First-principles data

| Crystal | Space group | Functional | Computed least direct gap [eV] | Density [g/cm³] | Energy above competing phases [meV/atom] | measured |
|---|---|---|---|---|---|---|
| orthorhombic La2TiO5 | Pnma, no. 62 | HSE06 | 5.33 | 5.47 | -38 | density = 5500 kg/m³ |